ZrTiSnS6 (P3m1, #156), +2% uniaxial strain along [11-20] by r2SCAN+D3(BJ) -> a-axis length 3.596 Å, unit-cell parameter c 17.40 Å, theoretical density 3.793 g cm⁻³, average nearest-neighbor distance 2.510 Å, minimum first-shell coordination distance d_min of Zr 2.540 Å, longest Zr bond length in the first coordination shell 2.557 Å
TaVTi4Ga2 (I4/mmm, #139), -1% biaxial strain in the (001) plane by DFT (r2SCAN) -> a-axis length 5.920 Å, unit-cell parameter c 7.278 Å, theoretical density 7.327 g cm⁻³, average nearest-neighbor distance 2.773 Å, minimum first-shell coordination distance d_min of Ga 2.773 Å, longest Ga bond length in the first coordination shell 2.960 Å
Ir4P4Te3S (R3, #146), +1.5% biaxial strain in the (0001) plane by hybrid DFT (HSE06) -> a-axis length 8.493 Å, unit-cell parameter c 10.29 Å, theoretical density 10.13 g cm⁻³, average nearest-neighbor distance 2.382 Å, minimum first-shell coordination distance d_min of Ir 2.374 Å, longest Ir bond length in the first coordination shell 2.602 Å
NiAs-type vanadium phosphide, started as NiAs type by DFT (r2SCAN) -> a-axis length 3.149 Å, unit-cell parameter c 6.186 Å, theoretical density 5.120 g cm⁻³, average nearest-neighbor distance 2.387 Å, shortest V nearest-neighbor distance 2.387 Å [experimental value: a = 3.18, c = 6.22 Å (NiAs type), density = 5 g/cm³ (specific gravity)]
Ta3In (P4/mmm, #123) by DFT (r2SCAN) -> a-axis length 3.432 Å, unit-cell parameter c 6.354 Å, theoretical density 14.59 g cm⁻³, average nearest-neighbor distance 2.868 Å, minimum first-shell coordination distance d_min of In 2.971 Å, longest In bond length in the first coordination shell 3.432 Å
HfTi2N2 (Immm, #71) by DFT (r2SCAN) -> a-axis length 3.117 Å, b lattice parameter 4.108 Å, unit-cell parameter c 9.606 Å, theoretical density 8.159 g cm⁻³, average nearest-neighbor distance 2.098 Å, minimum first-shell coordination distance d_min of Ti 2.067 Å
Sc2AlN3 (I4/mmm, #139), +1% biaxial strain in the (001) plane by hybrid DFT (HSE06) -> a-axis length 3.142 Å, unit-cell parameter c 12.90 Å, theoretical density 4.143 g cm⁻³, average nearest-neighbor distance 2.070 Å, minimum first-shell coordination distance d_min of Sc 2.093 Å, longest Sc bond length in the first coordination shell 2.311 Å
CuAgAl2C2O2Cl8 (P1), -1.5% uniaxial strain along [010] by r2SCAN+D3(BJ) -> a-axis length 6.921 Å, b lattice parameter 6.872 Å, unit-cell parameter c 8.516 Å, theoretical density 2.497 g cm⁻³, average nearest-neighbor distance 1.862 Å, minimum first-shell coordination distance d_min of O 1.124 Å
Sr2Ru (Fm-3m, #225) by DFT (r2SCAN) -> a-axis length 7.218 Å, theoretical density 4.880 g cm⁻³, average nearest-neighbor distance 3.126 Å, mean interatomic distance between ruthenium and its 8 nearest neighbouring atoms 3.126 Å
RaAgSF (P4/nmm) by hybrid DFT (HSE06) -> a-axis length 4.341 Å, unit-cell parameter c 9.552 Å, theoretical density 7.104 g cm⁻³, average nearest-neighbor distance 2.703 Å
AgCuAl4 (P3m1) by DFT (r2SCAN) -> a-axis length 2.824 Å, unit-cell parameter c 13.36 Å, theoretical density 5.029 g cm⁻³, average nearest-neighbor distance 2.707 Å
In4PAsSb2 (R3m, #160), at 1 GPa by DFT (r2SCAN) -> a-axis length 4.414 Å, unit-cell parameter c 43.36 Å, theoretical density 5.505 g cm⁻³, average nearest-neighbor distance 2.662 Å, minimum first-shell coordination distance d_min of In 2.557 Å, longest In bond length in the first coordination shell 2.819 Å
GeS (P3m1) by r2SCAN+rVV10 -> a-axis length 3.465 Å, unit-cell parameter c 4.532 Å, theoretical density 3.689 g cm⁻³, average nearest-neighbor distance 2.413 Å, minimum first-shell coordination distance d_min of Ge 2.413 Å, longest Ge bond length in the first coordination shell 2.413 Å [experimental value: GeS (amorphous): density = 3.31 g/cm³]
Nb2CuCS2 (P3m1, #156), at 5 GPa by DFT (r2SCAN) -> a-axis length 3.325 Å, unit-cell parameter c 8.941 Å, theoretical density 6.313 g cm⁻³, average nearest-neighbor distance 2.206 Å, minimum first-shell coordination distance d_min of C 2.211 Å, longest C bond length in the first coordination shell 2.230 Å
Sr2Li2HfSe5 (C2/m, #12) by DFT (PBEsol) (remark: doubtful) -> a-axis length 13.64 Å, mean Li-site bond distance (CN = 4) 2.538 Å
LaBiAl2O6 (R3, #146), +3% biaxial strain in the (0001) plane by DFT (r2SCAN) -> a-axis length 5.532 Å, unit-cell parameter c 13.00 Å, theoretical density 7.199 g cm⁻³, average nearest-neighbor distance 2.029 Å, minimum first-shell coordination distance d_min of Al 1.905 Å, longest Al bond length in the first coordination shell 1.986 Å
niobium arsenide (I4_1md, #109), -2% biaxial strain in the (110) plane by DFT (r2SCAN) -> a-axis length 3.437 Å, unit-cell parameter c 11.55 Å, theoretical density 8.173 g cm⁻³, average nearest-neighbor distance 2.574 Å, minimum first-shell coordination distance d_min of As 2.574 Å, longest As bond length in the first coordination shell 2.639 Å [experimental value: unstrained NbAs (NbAs type, I41md): a = 3.452, c = 11.68 Å; unstrained NbAs (tetragonal, I41md): density = 7.93 g/cm³]
Zr2IClBr4 (Pm) by r2SCAN+D3(BJ) -> a-axis length 6.771 Å, b lattice parameter 6.274 Å, unit-cell parameter c 6.870 Å, theoretical density 4.268 g cm⁻³, average nearest-neighbor distance 2.674 Å, interaxial angle β in the conventional cell 117.6 degrees
magnesium nitride (P6_3/mmc, #194) by hybrid DFT (HSE06) -> a-axis length 3.454 Å, unit-cell parameter c 12.06 Å, theoretical density 2.689 g cm⁻³, average nearest-neighbor distance 2.064 Å, minimum first-shell coordination distance d_min of N 1.994 Å, longest N bond length in the first coordination shell 2.212 Å [experimental value: Mg3N2 (cubic, Ia-3): density = 2.71 g/cm³ (298 K)]
magnesium hafnate (R-3, #148) by DFT (r2SCAN) -> a-axis length 5.303 Å, unit-cell parameter c 14.12 Å, theoretical density 7.266 g cm⁻³, average nearest-neighbor distance 2.033 Å
Cu2ZnGeS3Te (Cm, #8) by DFT (r2SCAN) -> a-axis length 7.785 Å, b lattice parameter 7.657 Å, unit-cell parameter c 6.695 Å, theoretical density 4.960 g cm⁻³, average nearest-neighbor distance 2.326 Å, interaxial angle β in the conventional cell 124.9 degrees
In2Ga2AsP2Sb (P2, #3), +2% biaxial strain in the (100) plane by DFT (r2SCAN) -> a-axis length 5.760 Å, b lattice parameter 6.050 Å, unit-cell parameter c 6.008 Å, theoretical density 4.979 g cm⁻³, average nearest-neighbor distance 2.508 Å, minimum first-shell coordination distance d_min of In 2.589 Å
CdPb3Sn2S6 (Pm, #6), at 1.5 GPa by DFT (PBEsol) -> a-axis length 5.781 Å, b lattice parameter 4.024 Å, unit-cell parameter c 12.14 Å, theoretical density 6.844 g cm⁻³, average nearest-neighbor distance 2.783 Å, minimum first-shell coordination distance d_min of Sn 2.743 Å
Fr2AsOCl4F (I4mm, #107) by DFT (r2SCAN) (remark: doubtful: two programs disagree under PBEsol) -> a-axis length 7.022 Å, mean nearest-neighbour (NN) separation for fluorine 1.811 Å